{"compound": "bilayer of α-In2Se3-type Ga2S3 (fourfold side down) sliding from AbBcA BcCaB to AbBcA CaAbC stacking", "system": "stacking written from the bottom layer up, anion sites capitalized", "method": "rev-vdW-DF2", "remark": "not checked against measurements", "peak interlayer shear stress (out of AbBcA BcCaB stacking) [MPa]": 356}
{"compound": "anti-aligned bilayer SnS2 under interlayer sliding (initial stacking AbC AcB, final stacking AbC BaC)", "system": "under -2% biaxial strain, stacking listed bottom to top, anions in uppercase", "method": "rev-vdW-DF2", "remark": "not checked against measurements", "ideal interlayer shear strength [MPa]": 361}
{"compound": "bilayer of H-WSTe (S-W-Te from the bottom) sliding from AbA BcB to AbA CaC stacking", "system": "stacking written from the bottom layer up, anion sites capitalized", "method": "r2SCAN+rVV10", "remark": "not checked against measurements; rough, as the gap is nearly or fully closed", "peak interlayer shear stress (out of AbA BcB stacking) [MPa]": 545}
{"compound": "bilayer of GaSe-type Ga2SeTe (Te-Ga-Ga-Se from the bottom) on SnSe2 sliding from AbC AbbA to AbC BccB stacking", "system": "sites labeled bottom to top, uppercase for anions and lowercase for cations, strained to the same lattice parameter", "method": "r2SCAN+rVV10", "remark": "not checked against measurements; rough, as the gap is nearly or fully closed; the shear stress is rough", "peak interlayer shear stress (out of AbC AbbA stacking) [MPa]": 329}